Q: What does transition-state theory on rev-vdW-DF2//r2SCAN+rVV10 give for the reaction O-H* + Si2Cl6 → O-SiCl3* + SiHCl3 on amorphous SiO2 with 4.1 OH per nm² (1.45 nm² cell, gas at 10 Pa) (remark: this method missed its lab check on sticking probabilities; a lower path may exist; one patch of a glass that a learned potential made; the slab has a lower form; with estimated vibrations)?
A: The log10 of net reaction events per site per second at 150 °C, disregarding competing reactions is -13.5, the log10 of net reaction events per site per second at 250 °C, disregarding competing reactions is -11.3, the log10 of net reaction events per site per second at 350 °C, disregarding competing reactions is -9.7 and the log10 of net reaction events per site per second at 450 °C, disregarding competing reactions is -8.6.

Q: What does transition-state theory on rev-vdW-DF2//r2SCAN+rVV10 give for the reaction O-H* + MoO2Cl2 → O-MoO2Cl* + HCl at a full inhibitor layer of tris(dimethylamino)(methyl)silane (bound by SiMe(NMe2)3 + H* → SiC5H15N2* + C2H7N; 1.8 per nm²) on amorphous Al2O3 with 7.2 OH per nm² (1.11 nm² cell, gas at 10 Pa) (remark: not checked against measurements; one patch of a glass that a learned potential made; other bonds change too; the slab has a lower form; with estimated vibrations)?
A: The log10 of net reaction events per site per second at 250 °C, disregarding competing reactions is -2.3, the log10 of net reaction events per site per second at 400 °C, disregarding competing reactions is -2.0 and the log10 of net reaction events per site per second at 550 °C, disregarding competing reactions is -1.8.

Task: estimate the transition-state theory on r2SCAN+rVV10 result for the reaction Hf(NEtMe)4 → C12H31HfN4* + H* (by C-H scission; Hf(NEtMe)4 = tetrakis(ethylmethylamido)hafnium) at a full inhibitor layer of ethanol (bound by EtOH → C2H5O* + ½ H2; 6.7 per nm²), less one molecule per cell, on W (110), bare (1.48 nm² periodic slab, gas held at 10 Pa) (remark: not checked against measurements; assumes that the H is carried off; the reference layer relaxed to a lower form; with estimated vibrations).
Answer: log10 of net reaction events per site per second at 150 °C, disregarding competing reactions -17.0, log10 of net reaction events per site per second at 250 °C, disregarding competing reactions -15.1 and log10 of net reaction events per site per second at 350 °C, disregarding competing reactions -13.8

Q: What does transition-state theory on optB88-vdW//r2SCAN+rVV10 give for the reaction [C5H7O2]* + Mo(C6H6)2 → [C5H7O2]Mo(C6H6)* + C6H6 at a full inhibitor layer of acetylacetone (enol) (bound by Hacac + NH2* → C5H7O2* + NH3; 3.4 per nm²), less one molecule per cell, on a-Si3N4 surface bearing 4.3 NH2 groups and 4.3 NH groups per nm² (1.16 nm² periodic slab, gas held at 10 Pa) (remark: not checked against measurements; a structure isn't fully relaxed; from a constrained structure, not a true saddle; its edge-sharing tetrahedra may be unusually reactive; one patch of a glass that a learned potential made; the slab has a lower form; with estimated vibrations)?
A: The log10 of net reaction events per site per second at 150 °C, disregarding competing reactions is -4.7, the log10 of net reaction events per site per second at 250 °C, disregarding competing reactions is -3.8 and the log10 of net reaction events per site per second at 350 °C, disregarding competing reactions is -3.2.

Task: estimate the transition-state theory on ωB97M-V//r2SCAN+rVV10 result for the reaction C6H11O* + H* → C6H12O at a full inhibitor layer of 3-hexyne (bound by hexyne + H* → C6H11*; 2.5 per nm²) on OH-terminated amorphous HfO2 (6.7 OH nm⁻²) (cell footprint 1.19 nm²) (remark: r2SCAN+rVV10 missed its lab check on layers' densities and losses; one patch of a glass that a learned potential made).
Answer: log10 of net reaction events per site per second at 150 °C, disregarding competing reactions -0.7, log10 of net reaction events per site per second at 250 °C, disregarding competing reactions 3.1, log10 of net reaction events per site per second at 350 °C, disregarding competing reactions 5.6 and log10 of net reaction events per site per second at 450 °C, disregarding competing reactions 7.4

Task: estimate the transition-state theory on optB88-vdW//r2SCAN+rVV10 result for the reaction HfCp(NMe2)3 → Hf(C5H5)(NMe2)2* + NMe2* (HfCp(NMe2)3 = (cyclopentadienyl)tris(dimethylamido)hafnium) at a full inhibitor layer of 2,2,6,6-tetramethyl-3,5-heptanedione (enol) (bound by Hthd → C11H19O2* + ½ H2; 1.9 per nm²) on Ru (0001), bare (1.57 nm² periodic slab, gas held at 10 Pa) (remark: not checked against measurements; from a constrained structure, not a true saddle; the final products' energy is unknown; the inhibitors move aside, over an unknown barrier; with estimated vibrations).
Answer: log10 of net reaction events per site per second at 150 °C, disregarding competing reactions -46.6, log10 of net reaction events per site per second at 250 °C, disregarding competing reactions -39.0 and log10 of net reaction events per site per second at 350 °C, disregarding competing reactions -33.8